Computed values

[HSE06 hybrid DFT] 3C-SiC, vacancy–phosphorus complex (Vac_C–P_Si), 3C polytype, charge 0, spin 1/2, about Cs symmetry, nucleus: Si with 4 C at 1.87 to 1.89 Å, 3.03 Å from the atom with the most spin (remark: the isotropic part lacks core polarization): isotropic hyperfine interaction with the ²⁹Si nucleus = -22.1 MHz, ²⁹Si dipolar hyperfine coupling T (A∥ = a_iso + 2T) = -2.83 MHz
[r²SCAN+rVV10 on rev-vdW-DF2 geometries] bare rutile SnO2(110), ordered monolayer of the thiol C12H10S (R-SH → RS* + H*, R = biphenyl-4-yl, H* on a surface anion), 2.33 molecules per nm², 1 per cell (remark: this kind of calculation missed its lab check; sensitive to the slab's thickness; such changes were mostly too negative): vacuum level shift ΔE_vac on coating, excluding band bending = -1.26 eV
[r2SCAN meta-GGA] InP [F-43m], tin on the indium sublattice at the In-core 90° Shockley partial dislocation, Burgers vector 1/6⟨112⟩, line along ⟨110⟩, glide plane (111), core structure: glide set, with the double-period reconstruction, one defect per 16.7 Å of line: nearest-neighbour distance of Sn in the bulk, charge state +1 = 2.54 Å, Lowdin charge of Sn, bulk defect in charge state +1 = 0.59 e
[harmonic transition-state theory on rev-vdW-DF2] reaction Ru(EtCp)(dmpd)* → Ru(cyclo[C(CH2CH3)CCHCHCH])(dmpd)* + H* on Ru(10-15) precovered with 5.9 CO per nm², 1.69 nm² cell, dmpd: 2,4-dimethylpentadienyl (remark: this method missed its lab check on clean surfaces' barriers; the barrier may be too high, as the path starts above the reactants' lowest state; may be too fast, as any rise to the separated fragments isn't counted): lg(k_fwd/s⁻¹) at 200 °C = -2.4, lg(k_fwd/s⁻¹) at 300 °C = 0.4, lg(k_fwd/s⁻¹) at 400 °C = 2.4
[HSE06-D3(BJ)//r²SCAN+rVV10] α-AlF3(11-20), reaction Al* + 3 F* + Zn(C2H5)2(g) → Al vacancy + AlF2(C2H5)(g) + ZnF(C2H5)(g) at a top Al atom (originally bonded to 5 F), 1.39 nm² cell (remark: r2SCAN+rVV10 missed its lab check on which materials etch): overall reaction energy per removed atom = 4.42 eV
[HSE06 hybrid DFT] hexagonal La2O3 [P-3m1], Si on La's site next to a vacancy of La, charge -1, spin 1/2, about C1 symmetry, nucleus: La with 7 O at 2.35 to 2.67 Å, 2.49 Å from the atom with the most spin, mean of 2 alike (remark: this charge is never the stable one; the isotropic part lacks core polarization): smallest-magnitude principal value of the ¹³⁹La hyperfine tensor = -26.1 MHz, principal ¹³⁹La hyperfine coupling of second-largest magnitude = -30.9 MHz, principal ¹³⁹La hyperfine coupling of largest magnitude = -32.4 MHz
[HSE06 on r²SCAN geometries] a-InGaZnO4 obtained at a quenching rate of 3 K ps⁻¹, O atom (bonded to 1 In, 1 Ga and 1 Zn; 3.32 Å from the defect) at an O vacancy holding one H (charge +1; as H on metal; the missing O was bonded to 1 In, 1 Ga and 1 Zn; nearest metals Ga at 1.9 Å, Zn at 1.9 Å, In at 2.2 Å, Ga at 3.5 Å and Ga at 3.5 Å) (remark: such values missed their lab check; a learned potential made the glass): ¹⁷O QCC (C_Q) = 5.15 MHz
[LAK with a full core hole on r²SCAN geometries] Ga-Zn-O in the amorphous phase (Ga:Zn at. ratio 1:2), O atom (neighbours Ga at 1.93 Å (which has 4 O), Zn at 1.95 Å (4 O), Zn at 2.00 Å (4 O), Zn at 2.11 Å (5 O); 1.43 Å from the defect) at an O vacancy (charge +2; the missing O was bonded to 1 Ga and 3 Zn; nearest metals Ga at 1.8 Å, Zn at 2.2 Å, Zn at 2.3 Å, Zn at 2.3 Å and Zn at 3.1 Å), broadened by 1 eV, energy scale aligned to the experimental peak of ZnO (remark: not checked against measurements; a learned potential made the glass): O K-edge XANES peak height (absolute cross section, peak 1 of 4) = 1.04 Mb, O K-edge absorption cross section at the 2nd of 4 peaks = 1.03 Mb, O K-edge XANES peak cross-section (peak 3 of 4) = 0.87 Mb, absolute height of the 4th of 4 oxygen K-edge XAS peaks = 0.45 Mb
[DD-PBE0] substitutional fluorine impurity (F_O) in an amorphous oxide of Ga and Zn in the atomic ratio 5:1, mean across sites (remark: a learned potential made the glass; not checked against measurements): Ec − ε(+1/−1) = 0.46 eV
[DFT-LDA] rutile TiO2 supercell (16 formula units) with 1 Ga and 1 Sb substituting for Ti atoms, lowest-energy configuration found, zero stress, Fmm2, ideal rutile axes a ≤ b (remark: the same calculation in PBEsol on the r2SCAN+rVV10 structure missed its lab check): electronic dielectric constant along a = 6.87, ε∞ along b = 6.87, ε^∞_cc = 8.17
[r²SCAN+rVV10] initially bare anatase TiO2(001) surface at an adsorbed HBr coverage of 3.1 nm⁻², surface area of 1.28 nm² per cell (remark: a rebuilt layer, which a real surface needn't reach; from a provisional projection; the starting surface has a lower form): initial-state average ICOHP of the back bonds to O left unbroken, for surface Ti that gains 1 added Br neighbours = -4.66 eV, ICOHP_avg,after of retained Ti–O back bonds for surface Ti coordinated by 1 added Br = -4.65 eV
[HSE06 (relaxed in HSE06)] substitutional fluorine impurity (F_O) in an amorphous oxide of In and Ga in the atomic ratio 1:5, O site, first coordination shell in the undefected structure: 3 Ga at 1.84, 1.90, 1.98 Å (remark: a learned potential made the glass; not checked against measurements; one site in one model; one of its charges may have a lower form): Ec − ε(+1/−1) = -0.70 eV
[r²SCAN+rVV10] one H atom on free-standing monolayer 1H-MoS2 with two S vacancies, one in each face and as close as they can be, where it lands: calculated Eg at Γ (79-atom periodic sheet) = 0.57 eV
[r²SCAN-D4/SMD//B3LYP-D4] the aqueous cleavage of the Ge-Si bond of GeH3-SiH3 (a cluster model of SiGe) by OH⁻ with N(CH3)4⁺, 3 further explicit waters, etchant at 1 mol/L, its parts already together, direct path with no adduct (remark: this method missed its lab check; ωB97M-V's barriers for Ge and SiGe are far above those from measured etch rates): Gibbs free energy of activation ΔG‡ at 25 °C for the greatest climb from the reactants or any previously reached minimum = 109.9 kJ/mol, base-10 logarithm of the per-bond Eyring rate in s⁻¹ at 25 °C and a pre-associated etchant concentration of 1 mol L⁻¹ = -6.5
[r²SCAN+rVV10] yttrium and molybdenum co-doped ZrO2, monoclinic P21/c polymorph, 6.25% and 3.12% of cation sites respectively, stress-free, Zr29Y2MoO64 SQS supercell, one configuration: effective CN of Y = 6.7, mean bond length around Y = 2.254 Å, effective CN of Zr = 6.7, mean bond length around Zr = 2.142 Å, effective CN of Mo = 5.7, mean bond length around Mo = 1.948 Å
[r2SCAN meta-GGA] glassy Ga2O3, O atom (bonded to 3 Ga; 2.97 Å from the defect) at an O vacancy (charge +2; the missing O was bonded to 3 Ga; nearest metals Ga at 2.4 Å, Ga at 2.7 Å, Ga at 2.8 Å, Ga at 3.0 Å and Ga at 3.0 Å) (remark: such values missed their lab check; a learned potential made the glass): ¹⁷O QCC (C_Q) = 5.99 MHz, ηQ = 0.27
[RPBE on r²SCAN geometries] Ta2AlC [P6_3/mmc], vacancy-mediated migration of vanadium, substitutional on the Al site, paired with V_Al (remark: not checked against measurements; activation energies built on it missed their lab check): activation energy for migration within the (001) plane = 1.08 eV, highest saddle-point energy for solute jumps, relative to the most stable solute–vacancy pair = 1.08 eV
[rev-vdW-DF2] NO overlayer on Ir(100), in-plane cell area 1.19 nm²: φ (coverage 0.8 nm⁻²) = 5.89 eV, q_Bader per adsorbate (average, 0.8 nm⁻²) = -0.39 e, φ (coverage 3.4 nm⁻²) = 6.07 eV, q_Bader per adsorbate (average, 3.4 nm⁻²) = -0.38 e, φ (coverage 5.0 nm⁻²) = 6.20 eV, q_Bader per adsorbate (average, 5.0 nm⁻²) = -0.38 e
[DD-PBE0 on HSE06 geometries] θ-Al2O3 [C2/m], vacancy–gallium complex (Vac_Al–Ga_Al), charge -2, spin 1/2, on the Al site with 4 O at a mean 1.77 Å and the Al site with 4 O at a mean 1.77 Å, about C1 symmetry, nucleus: Al with 6 O at 1.81 to 2.09 Å, part of the defect, 6.33 Å from the atom with the most spin (remark: the isotropic part lacks core polarization): isotropic hyperfine parameter a for ²⁷Al = -0.03 MHz, axial part b of the aluminum-27 hyperfine interaction (A∥ = A_iso + 2b) = 0.07 MHz
[rev-vdW-DF2] α-cristobalite SiO2(101) slab bearing 4.9 single silanols (≡Si-OH) per square nanometer of surface, band of the umbrella of CH3 bonded to C (mixed with the wag of CH2 bonded to C and N; 2 modes per cell) at the reacting site after the step O-H* + SiMe3(NEt2) → O-SiMe2(NEt2)* + CH4, in-plane cell area of 1.6 nm² (remark: such values missed their lab check in r2SCAN+rVV10; the product may have lower forms): harmonic freq. (intensity-weighted avg.) = 1360 cm⁻¹
[LC-ωPBE-D3(BJ)/SMD//B3LYP-D4] OH⁻-mediated scission of the Si-O bond in Si(OH)2F-OH, in water, 3 additional explicit water molecules, 1 M etchant, associative mechanism (remark: this method missed its lab check): relative Gibbs energy of the pre-reactive complex (25 °C, separated reactants as zero) = -20.1 kJ/mol, free energy of the Si–O bond-forming transition state TS1 relative to the isolated reactants at 25 °C = 31.0 kJ/mol, ΔG of the adduct intermediate with respect to the separate reactants at 25 °C = -15.2 kJ/mol, ΔG_TS2 (Si-O breaking + 2 H transfers, T = 25 °C, relative to the free reactants) = 29.3 kJ/mol, free energy of the product complex with respect to the isolated reactants at 25 °C = -20.2 kJ/mol
[r2SCAN meta-GGA] interstitial H near the interface of Hf0.5Zr0.5O2/SiO2 on Si(001), 3.1 Å into the amorphous Hf0.5Zr0.5O2 from interface 2, the first interface of SiO2 with Hf0.5Zr0.5O2, bonded to 1 O at charge +1, bonded to 2 Hf + 1 Zr at charge -1 (remark: one site in one model; shallow levels aren't counted): equilibrium charge state at EF = E_VBM of Si = 1 e, equilibrium charge state at EF = EC in Si = -1 e
[r²SCAN on r²SCAN+rVV10 geometries] In2O3 with an amorphous structure, one H2 molecule, min.-energy site, 1 cell, d(center–nearest atom) = 2.08 Å in pristine glass, min. contact d(H···O) = 1.89 Å (remark: not checked against measurements; a learned potential made the glass; for the intact gas, which may also react with the glass): incorporation energy E_inc (free-gas reference, negative means bound) = 0.48 eV
[rev-vdW-DF2] *CH2CCH → *CHCCH + *H on the Hf/N-terminated HfN(100) facet: C-H bond length in the transition state (breaking bond) = 1.65 Å, rigid-slab imaginary frequency at the first-order saddle point, given as a positive number = 964 cm⁻¹, net Bader charge on the adsorbate in the activated complex = -1.31 e, ΔE_ZPE‡ for the forward reaction = -0.18 eV
[HSE06 hybrid DFT] tellurobismuthite (Bi2Te3), oxygen interstitial defect (O_i): closest oxygen–tellurium distance, charge state 0 = 2.04 Å, closest oxygen–bismuth distance, charge state -2 = 2.24 Å
[HSE06 on r²SCAN geometries] Ga-Zn-O in the amorphous phase (Ga:Zn at. ratio 1:1), O atom (bonded to 2 Ga and 1 Zn; 3.62 Å from the defect) at an O vacancy (charge +2; the missing O was bonded to 2 Ga and 2 Zn; nearest metals Ga at 1.8 Å, Ga at 2.0 Å, Zn at 2.1 Å, Zn at 2.6 Å and Zn at 3.4 Å) (remark: such values missed their lab check; a learned potential made the glass): ¹⁷O QCC (C_Q) = 5.83 MHz
[r²SCAN+rVV10 on rescaled r²SCAN geometries] NbC [Fm-3m], fluorine interstitial defect (F_i), F on the C site with the host atom pushed off it, p(F2) = 1 bar, assuming no compound formation (remark: not checked against measurements; the defect's cell may have distorted, which slightly raises its energy): log10 of the equilibrium concentration of dissolved F in atoms per host atom at 100 °C = -20.2, log10 of the equilibrium concentration of dissolved F in atoms per host atom at 400 °C = -12.4, log10 of the equilibrium concentration of dissolved F in atoms per host atom at 800 °C = -8.7
[r2SCAN meta-GGA] amorphous 4:1:1 indium-gallium-zinc oxide, In atom (bonded to 6 O; 3.72 Å from the defect) at an O vacancy with one H 3.6 Å away (charge -1; as H on metal; the missing O was bonded to 2 In, 1 Ga and 1 Zn; the metals nearest to the vacant site are Zn at 1.8 Å, In at 1.8 Å, Zn at 2.5 Å, In at 2.7 Å and In at 3.5 Å) (remark: not checked against measurements; a learned potential made the glass; it may ionize in a larger cell; metals trap two of the electrons, and in HSE06 such forms are almost never as stable as charge +1; without the cell's charged background, about 0.2 eV higher per unit of positive charge; with the core hole its sign may differ): initial-state In 1s binding energy relative to the average for indium in the defect-free film = -0.16 eV, initial-state chemical shift of the In 1s XPS binding energy from the same atom's defect-free value = 0.07 eV
[r²SCAN+rVV10] clean (111) surface of rhodium, loss peak (mostly the umbrella of CH3 bonded to N) in the infrared difference spectrum (after less before, reacting groups only, field normal to the surface, 20 cm-1 line width) of the step NMe2* + H* → HNMe2 (earlier: HNMe2 dissociates at a bond to H), in-plane cell area of 1.0 nm² (remark: such values missed their lab check in r2SCAN+rVV10; the product may have lower forms): ω_harm = 1437 cm⁻¹
[PBE0-D3(BJ) on r²SCAN+rVV10 geometries] amorphous GeSe2, one NH3 molecule, at one cell's bottleneck, centred 2.56 Å from the nearest atom of the undisturbed glass, closest contact H to Se 2.45 Å (remark: not checked against measurements; a learned potential made the glass; a lower path may be missing): percolation barrier for permeation through the glass, measured from the free gas = 0.17 eV, overall diffusion barrier along the optimal minimum-energy path (MEP) through the glass, referenced to the lowest-energy site = 0.89 eV
[HSE06 on r²SCAN geometries] amorphous In-Ga oxide (In:Ga = 3:1), H atom (of a hydroxyl; nearest O at 1.017 and 1.50 Å; its O has In at 2.20 Å (which has 5 O), In at 2.24 Å (6 O), In at 2.27 Å (6 O)) at an O vacancy holding two H (charge +2; as one H on metal and a hydroxyl; the missing O was bonded to 4 In; nearest metals In at 2.2 Å, In at 2.2 Å, In at 2.2 Å, In at 2.7 Å and In at 3.8 Å) (remark: such values missed their lab check, which had only other elements; a learned potential made the glass): electric quadrupole coupling constant C_Q of the ²H nucleus = 0.152 MHz, ηQ = 0.13
[harmonic transition-state theory on optB88-vdW//rev-vdW-DF2] SiClCH2CHCH2* → CH2CHCH2* + SiCl* on the Ni/Si-terminated NiSi(010) surface (b < a < c) (remark: the same calculation in rev-vdW-DF2 missed its lab check on barriers): lg(k_fwd/s⁻¹) at 200 °C = 2.0, lg(k_fwd/s⁻¹) at 300 °C = 4.0, lg(k_fwd/s⁻¹) at 400 °C = 5.4, log10 of the site-normalized backward rate constant in s⁻¹ at unit coverages, 300 °C = 3.8